amorphous Ga-Zn oxide (Ga:Zn = 2:1), O atom (neighbours Ga at 1.82 Å (which has 4 O), Zn at 1.87 Å (4 O), Zn at 2.02 Å (4 O); 3.33 Å from the defect) at an O vacancy holding one H (charge -1; as H on metal; the missing O was bonded to 3 Ga; nearest metals Ga at 1.2 Å, Ga at 1.8 Å, Ga at 2.8 Å, Ga at 2.9 Å and Zn at 3.5 Å) by HSE06 on r²SCAN geometries (remark: such values missed their lab check; a learned potential made the glass; metals trap two of the electrons) → NQCC C_Q for ¹⁷O 5.28 MHz, EFG tensor asymmetry 0.66
In-Ga-Zn oxide (amorphous, 1:4:1 metal atomic ratio), O atom (bonded to 3 Ga; 3.70 Å from the defect) at an O vacancy holding two H (charge +2; as one H on metal and a hydroxyl; the missing O was bonded to 2 Ga and 1 Zn; nearest metals Ga at 1.9 Å, Ga at 2.2 Å, Zn at 2.6 Å, Ga at 3.0 Å and Ga at 3.6 Å) by HSE06 on r²SCAN geometries (remark: such values missed their lab check; a learned potential made the glass) → NQCC C_Q for ¹⁷O 5.57 MHz
In-Ga-Zn oxide (amorphous, 2:1:3 metal atomic ratio), O atom (bonded to 3 In and 1 Zn at 1.99 to 2.37 Å), defect-free, quenched sample 3 by HSE06 on r²SCAN geometries (remark: such values missed their lab check; a learned potential made the glass) → NQCC C_Q for ¹⁷O 2.29 MHz
In-Ga-Zn oxide (amorphous, 1:1:4 metal atomic ratio), O atom (bonded to 1 Ga and 3 Zn; 3.28 Å from the defect) at an O vacancy (charge 0; the missing O was bonded to 3 Zn; nearest metals Zn at 1.6 Å, Zn at 1.7 Å, Zn at 2.1 Å, Zn at 3.0 Å and Zn at 3.0 Å) by r2SCAN meta-GGA (remark: such values missed their lab check; a learned potential made the glass) → NQCC C_Q for ¹⁷O 3.57 MHz, EFG tensor asymmetry 0.53
In-Ga-Zn oxide (amorphous, 3:2:1 metal atomic ratio), O atom (bonded to 3 In and 1 Ga; 2.96 Å from the defect) at interstitial H (charge -1; as a hydroxyl; nearest metals Ga at 2.6 Å, In at 2.7 Å, In at 2.8 Å, In at 3.0 Å and In at 3.4 Å) by LAK on r²SCAN geometries (remark: such values missed their lab check; a learned potential made the glass; it may ionize in a larger cell; metals trap two of the electrons, and in HSE06 such forms are almost never as stable as charge +1) → NQCC C_Q for ¹⁷O -2.16 MHz
amorphous In-Ga-Zn oxide (In:Ga:Zn = 3:1:1), O atom (neighbours Zn at 1.89 Å (which has 4 O), In at 2.09 Å (5 O), In at 2.12 Å (5 O); 2.6 Å from the defect) at interstitial H (charge -1; as H on metal; nearest metals In at 1.9 Å, In at 2.0 Å, Zn at 2.7 Å, Ga at 2.9 Å and In at 3.4 Å) by LAK on r²SCAN geometries (remark: such values missed their lab check; a learned potential made the glass; usually not the lowest form at this charge) → NQCC C_Q for ¹⁷O 3.31 MHz, EFG tensor asymmetry 0.88
amorphous ternary oxide containing indium and zinc in a mole ratio of 2 to 1, O atom (bonded to 2 In and 2 Zn; 3.11 Å from the defect) at an O vacancy holding two H (charge +2; as one H on metal and a hydroxyl; the missing O was bonded to 1 In and 2 Zn; nearest metals Zn at 1.7 Å, In at 2.1 Å, Zn at 2.5 Å, In at 3.4 Å and In at 3.5 Å) by r2SCAN meta-GGA (remark: such values missed their lab check; a learned potential made the glass; the sign means little, as η is near 1) → NQCC C_Q for ¹⁷O -1.99 MHz, EFG tensor asymmetry 0.90
a-InGaZnO<sub>4</sub>, O atom (bonded to 3 Ga; 3.43 Å from the defect) at interstitial H (charge -1; as H on metal; nearest metals Zn at 1.6 Å, In at 1.9 Å, Zn at 2.5 Å, Ga at 3.5 Å and Ga at 3.5 Å) by r2SCAN meta-GGA (remark: such values missed their lab check; a learned potential made the glass; usually not the lowest form at this charge) → NQCC C_Q for ¹⁷O 3.80 MHz, EFG tensor asymmetry 0.07
In-Ga-Zn oxide (amorphous, 4:1:1 metal atomic ratio), O atom (bonded to 4 In; 2.85 Å from the defect) at an O vacancy holding one H (charge +1; as H on metal; the missing O was bonded to 3 In; nearest metals In at 2.1 Å, In at 2.3 Å, In at 2.5 Å, In at 3.1 Å and In at 3.2 Å) by HSE06 on r²SCAN geometries (remark: such values missed their lab check; a learned potential made the glass) → NQCC C_Q for ¹⁷O 2.31 MHz
In-Ga-Zn oxide (amorphous, 1:1:2 metal atomic ratio), O atom (bonded to 1 In, 1 Ga and 2 Zn; 2.39 Å from the defect) at an O vacancy with one H 3.1 Å away (charge -1; as H on metal; the missing O was bonded to 1 In, 1 Ga and 2 Zn; the metals nearest to the vacant site are In at 1.7 Å, In at 2.1 Å, Zn at 2.2 Å, Ga at 2.7 Å and Zn at 3.2 Å) by r2SCAN meta-GGA (remark: such values missed their lab check; a learned potential made the glass; metals trap two of the electrons, and in HSE06 such forms are almost never as stable as charge +1; includes a lasting rearrangement of the glass) → NQCC C_Q for ¹⁷O 3.22 MHz, EFG tensor asymmetry 0.35
amorphous ternary oxide containing indium and zinc in a mole ratio of 1 to 2, O atom (bonded to 1 In and 3 Zn; 3.06 Å from the defect) at an O vacancy holding one H (charge -1; as H on metal; the missing O was bonded to 4 Zn; nearest metals Zn at 1.7 Å, Zn at 1.8 Å, Zn at 2.3 Å, Zn at 3.2 Å and Zn at 3.4 Å) by LAK on r²SCAN geometries (remark: such values missed their lab check; a learned potential made the glass; it may ionize in a larger cell; metals trap two of the electrons, and in HSE06 such forms are almost never as stable as charge +1; includes a lasting rearrangement of the glass) → NQCC C_Q for ¹⁷O 2.28 MHz
amorphous In-Ga oxide (In:Ga = 1:5), O atom (bonded to 2 In and 1 Ga; 3.45 Å from the defect) at an O vacancy with one H 2.9 Å away (charge -1; as H on metal; the missing O was bonded to 4 Ga; the metals nearest to the vacant site are Ga at 1.4 Å, Ga at 1.5 Å, Ga at 2.4 Å, Ga at 3.5 Å and Ga at 3.8 Å) by r2SCAN meta-GGA (remark: such values missed their lab check; a learned potential made the glass; metals trap two of the electrons, and in HSE06 such forms are almost never as stable as charge +1) → NQCC C_Q for ¹⁷O 5.19 MHz, EFG tensor asymmetry 0.35